DFT results

PET-MAD-S 1.6 (machine-learned potential) predicts that Hg₂Cd₅Se₇ (space group R3m) (remark: without LO-TO splitting) has an ω_max(Γ) of 192 1/cm.
PET-OMat-S (machine-learned potential) gives Al3B3N3P2As (space group P1) (remark: without LO-TO splitting) an ω_max(Γ) of 1020 1/cm.
r2SCAN gives Mg₂HgTe₃ (space group Imm2) (remark: without LO-TO splitting) an ω_max(Γ) of 254 1/cm.
PET-OMat-S (machine-learned potential) predicts that Cd₆Mg₂S₅Se₃ (space group P3m1) (remark: without LO-TO splitting) has an ω_max(Γ) of 357 1/cm.
LDA predicts that MoCu₂Se₄ (space group I4̄2m) (remark: without LO-TO splitting) has an ω_max(Γ) of 341 1/cm.
PBEsol gives K3AuS2 (space group R32) (remark: without LO-TO splitting) an ω_max(Γ) of 348 1/cm.
PBEsol gives Co₄ZrHf₂Ge₂Si₂ (space group Immm) (remark: without LO-TO splitting) an ω_max(Γ) of 429 1/cm.
PBEsol gives Mg5Se4Te (space group I4/mmm) (remark: without LO-TO splitting) an ω_max(Γ) of 280 1/cm.
PET-OMat-S (machine-learned potential) gives V3IrN (space group Pm-3m) (remark: without LO-TO splitting) an ω_max(Γ) of 719 1/cm.
r2SCAN+D4 predicts that alpha-Li₃N ((0001) biaxial strain, ε = +2%) (remark: without LO-TO splitting) has an ω_max(Γ) of 699 1/cm.
LDA gives BiZnCs (space group P4/nmm) (remark: without LO-TO splitting) an ω_max(Γ) of 158 1/cm.
MACE-MPA-0 (machine-learned potential) predicts that Al₆Rh₂Nb (space group Fmmm) (remark: without LO-TO splitting) has an ω_max(Γ) of 365 1/cm.
MACE-MPA-0 (machine-learned potential) predicts that Ti₅TaC₄ (space group P3m1) (remark: without LO-TO splitting) has an ω_max(Γ) of 638 1/cm.
PET-OMat-S (machine-learned potential) predicts that ReMgS₄ (space group Cmmm) (remark: without LO-TO splitting) has an ω_max(Γ) of 405 1/cm.
EAM (force field) gives TaAg5 (space group P-62m) (remark: without LO-TO splitting) an ω_max(Γ) of 168 1/cm.
PET-MAD-S 1.6 (machine-learned potential) gives BeHgGe2As4 (space group I-42m) (remark: without LO-TO splitting) an ω_max(Γ) of 511 1/cm.